First-principles data

Crystal; Space group; Functional; Result
triclinic Gd3Lu5O12; P1, triclinic; r2SCAN; "electrons per atom (filled shells, Gd 5d) 1.2; band centre from the valence band top (filled shells, Gd 5d) -2.44 eV; electrons per atom (filled shells, Gd 4f) 7.1; band centre from the valence band top (filled shells, Gd 4f) -2.01 eV; electrons per atom (filled shells, Lu 5d) 1.2; band centre from the valence band top (filled shells, Lu 5d) -2.46 eV"
Ga2(TeO3)3·3H2O; R3c; r2SCAN with spin–orbit coupling; "valence spin splitting 3 meV; conduction spin splitting 11 meV"
hexagonal Hf3RhIr2Al3; P-62m, hexagonal; r2SCAN; resistivity times mean free path along worst axis 32.9 ×10⁻¹⁶ Ω m²
monoclinic Ca2LaRuC4; C2/m, monoclinic; r2SCAN; bulk modulus 77 GPa